HSE06 ΔSCF run on nitrided SiO2 on 4H-SiC(11-20), Si atom (bonded to 1 H at 1.74 Å and 4 C at 1.89 to 1.97 Å; bonded to the added H; 3.7 Å into the 4H-SiC from the interface) at interstitial H (charge -1; 3.7 Å into the 4H-SiC from the interface) in a stack (remark: atoms' shifts narrowly missed their lab check; one small model of the interface; the frozen core made Si's shifts 12% too large in test molecules) finished: Si 2p CLS vs. the mean BE inside defect-free 4H-SiC = -0.50 eV
HSE06 ΔSCF run on nitrided SiO₂ film on the Si(001) substrate, Si atom (bonded to 1 N at 1.85 Å and 3 Si at 2.33 to 2.45 Å; bonded to the added N; 2.4 Å into the Si from the interface) at a Si dangling bond (backed by three Si) with N in place of the Si (charge 0; 1.8 Å into the Si from the interface) in a stack (remark: atoms' shifts narrowly missed their lab check; one small model of the interface; the frozen core made Si's shifts 12% too large in test molecules) finished: Si 2p binding energy minus its mean over interior atoms of the silicon without the defect = 0.88 eV